First-principles data

According to DFT (r2SCAN), oxygen vacancy (V_O) close to the interface between amorphous ZrO2 and amorphous Al2O3 (site in the amorphous Al2O3 film, 2.0 Å off interface 2, bonds to 3 aluminum and 1 zirconium) (remark: one site in one model; shallow levels aren't counted; includes a wider rearrangement of the stack; a lower structure may be missing) has a lowest-formation-energy charge state with the Fermi level at the valence band edge of amorphous ZrO2 of 2 e and a stable charge state at the CBM of amorphous ZrO2 of 0.00 e.